Compound & Space group & System & Theory & Remark & Result \\
\hline
isolated system of one neutral boron atom and one neutral antimony atom & - & zero of energy at infinitely separated atoms, lowest electronic state obtained & scalar-relativistic Hartree-Fock & not checked against measurements & pair potential V(r) at r = 1.5 Å 5.948 eV; pair potential V(r) at r = 1.6 Å 3.159 eV; pair potential V(r) at r = 1.8 Å 0.166 eV; pair potential V(r) at r = 2 Å -0.719 eV \\
lutetium-doped Al0.83Sc0.17N, hexagonal BN-like polymorph with planarity enforced, 16.7% cation-site doping & - & σ = 0, single SQS configuration, Al32Sc8Lu8N48 & r2SCAN+rVV10 & - & volume per cation site 22.58 Å3; c/a lattice parameter ratio 1.264 \\
CH3NCH_ads on nickel (111) & - & - & optB88-vdW//rev-vdW-DF2 & the same calculation in rev-vdW-DF2 missed its lab check & ΔE_f (vs. CH4(g), NH3(g), H2(g)) 1.84 eV \\
[010]-axis (301) symmetric tilt GB in rutile-structured SnO2 & - & - & r²SCAN & - & shortest O–O interatomic distance 2.61 angstrom; shortest O···Sn contact 2.03 angstrom; shortest Sn–Sn interatomic distance 3.12 angstrom \\
a-In–Ga–Zn–O with cation ratio In:Ga:Zn = 1:2:1 & - & In atom (bonded to 5 O; 3.50 Å from the defect) at interstitial H (charge -1; as H on metal; nearest metals Ga at 1.6 Å, Ga at 2.4 Å, Ga at 2.7 Å, Ga at 2.8 Å and Zn at 3.4 Å) & HSE06 on r2SCAN geometries & such values missed their lab check, which had only other elements; a learned potential made the glass; usually not the lowest form at this charge; the sign means little, as η is near 1 & C_Q(¹¹⁵In) -268 MHz \\
ordered Hf0.5Zr0.5O2 & Pc & La at the Hf position, polar orthorhombic phase, Hf and Zr in alternate (001) planes, charge 0, spin 1/2, about C1 symmetry, nucleus: O with 2 Hf at 2.05 to 2.13 Å and 1 Zr at 2.17 Å, 2.7 Å from the atom with the most spin & HSE & a lower, rearranged state exists; the defect's images may have set the spin's place & p-projected spin magnetization within the atom's PAW sphere 0.031 electrons \\
gaseous TeHPh & - & name: hydrido(phenyl)tellurium & ωB97M-V without VV10//ωB97X-D3(BJ) & - & molecular dipole moment 1.32 D \\
the gas-phase reaction Mg(acac)2(thf) → Mg(acac)2 + THF & - & acac: acetylacetonato, thf: tetrahydrofuran & PBE0-D3(BJ) & - & length of the Mg-O bond to the dissociating ligand before dissociation 2.113 angstrom; total Wiberg-Mayer bond order to the leaving ligand 0.10; inverse compliance constant of the breaking bond 62 N/m; QTAIM charge of the leaving ligand in the reactant 0.01 e; electronic bond dissociation energy without fragment relaxation 102 kJ/mol \\
anatase TiO2 with 1 Hf for Ti in 8 formula units & - & stress-free, space group P-42m, the ideal anatase cell's axes a ≤ b & PBEsol on r2SCAN+rVV10 geometries & this method missed its lab check & electronic contribution to the permittivity along a 6.50; ε_∞ along b 6.50; high-frequency relative permittivity parallel to the c axis 5.91 \\
the gas-phase dissociative ionization e⁻ + BOF → BO + F⁺ + 2 e⁻ & - & - & r2SCAN-D4//ωB97X-D3(BJ) & not checked against measurements & thermodynamic threshold (T = 0 K) 24.28 eV \\
amorphous In2O3 & - & In atom (with a share of the trapped electrons; neighbours O at 2.14, 2.15, 2.17, 2.18 and 2.27 Å; nearest metal In at 3.12 Å; 2.39 Å from the defect) at an O vacancy (charge 0; the missing O was bonded to 3 In; nearest metals In at 1.9 Å, In at 2.4 Å, In at 3.1 Å, In at 3.7 Å and In at 3.8 Å) & HSE06 on r2SCAN geometries & such values missed their lab check, which had only other elements; a learned potential made the glass; the structure isn't a minimum in HSE06; it may ionize in a larger cell; includes a lasting rearrangement of the glass & C_Q(¹¹⁵In) 191 MHz; quadrupolar asymmetry 0.87 \\
surface step MoF2* + H* → MoF* + HF* on the (111) face of molybdenum & - & - & r2SCAN+rVV10//rev-vdW-DF2 & the same calculation in rev-vdW-DF2 missed its lab check & E_TS − E_IS, with the reactants adsorbed separately as the initial state 1.93 eV \\